First-principles data

At the r2SCAN+rVV10 level, Rb2SnO3 (Cmcm) shows a density of 4.98 g/cm3, a signed distance to the hull of all other phases (positive above) of -42 meV/atom and an E_coh of 4.10 eV per atom.